Calculated properties

r2SCAN+rVV10 shifted to the HSE06 gap predicts that Rb2(SH)I (P21/m, No. 11) has a zero-frequency electronic refractive index of 1.70, an electronic part of the relative permittivity (εel) of 2.87, a refractive index at 589 nm of 1.73, a Δn(λ → ∞) of 0.007, a double refraction for 589 nm light of 0.011 and a constringence of 28.